Simulation summary

With hybrid DFT (HSE06), we obtain for FeScIn2O6 (space group R3, no. 146) a calculated bandgap energy of 3.90 eV.
Calculations on Tl2InAt3 (space group Immm, no. 71) with hybrid DFT (HSE06) yield a calculated bandgap energy of 1.56 eV.
Calculations on SrAl2(P2O7)2 (space group P-1, no. 2) with GW (G0W0 from r2SCAN) yield a calculated bandgap energy of 8.97 eV.
Calculations on C16H18Cl2N2OZn (space group P-1, no. 2) with hybrid DFT (HSE06) yield a calculated bandgap energy of 2.62 eV.
Calculations on Sr2ZnNpS5 (space group Cmc2_1, no. 36) with hybrid DFT (HSE06) yield a calculated bandgap energy of 2.35 eV.
With DFT (r2SCAN), we obtain for Ba6RhPt2Au (space group R3, no. 146) a calculated bandgap energy of 0.00 eV.
Calculations on SrLaTeSe (space group R3m, no. 160) with r2SCAN+rVV10 yield a calculated bandgap energy of 0.00 eV.
Calculations on orthopyroxene-type cobalt metasilicate with r2SCAN+U yield a calculated bandgap energy of 3.27 eV.
Calculations on ScPoBr (space group Pmmn, no. 59) with hybrid DFT (HSE06) yield a calculated bandgap energy of 0.78 eV.
With hybrid DFT (HSE06), we obtain for Na2NpO4 (space group Pbam, no. 55) a calculated bandgap energy of 3.43 eV.
With hybrid DFT (HSE06), we obtain for AgCuHg2F8 (space group P-1) a calculated bandgap energy of 2.66 eV.
Calculations on Sc5AgAl4 (space group P4/mmm) with DFT (r2SCAN) yield a calculated bandgap energy of 0.00 eV.
With DFT (r2SCAN), we obtain for YbTcSi2O7 (space group C2) a calculated bandgap energy of 0.25 eV.
Calculations on FeZr6N4 (space group Cmcm, no. 63) with hybrid DFT (HSE06) yield a calculated bandgap energy of 0.00 eV.
Calculations on BeCdSn2P4 (space group I-4, no. 82) with hybrid DFT (HSE06) yield a calculated bandgap energy of 1.59 eV.
Calculations on Sr2La3NpN6 (space group C2/m, no. 12) with hybrid DFT (HSE06) yield a calculated bandgap energy of 1.39 eV.
Calculations on Bi6MgO8(SO4)2 (space group C2) with hybrid DFT (HSE06) yield a calculated bandgap energy of 4.30 eV.
Calculations on C2H6Br2SSe (space group P2_1/c, no. 14) with hybrid DFT (HSE06) yield a calculated bandgap energy of 3.30 eV.
Calculations on CsGaAsH (space group P3m1, no. 156) with r2SCAN+rVV10 yield a calculated bandgap energy of 1.35 eV.
Calculations on YBi(BO3)2 (space group R-3, no. 148) with GW (G0W0 from r2SCAN) yield a calculated bandgap energy of 5.93 eV.
Calculations on K2MnNb6Cl18 (space group R-3, no. 148) with r2SCAN+U yield a calculated bandgap energy of 1.17 eV.
Calculations on Ag3ZnGaAl (space group P21/m) with DFT (r2SCAN) yield a calculated bandgap energy of 0.00 eV.
With hybrid DFT (HSE06), we obtain for iridium(III) bromide (space group C2/m, no. 12) a calculated bandgap energy of 2.76 eV.
With hybrid DFT (HSE06), we obtain for KTl2Sc3F12 (space group R-3m, no. 166) a calculated bandgap energy of 6.61 eV.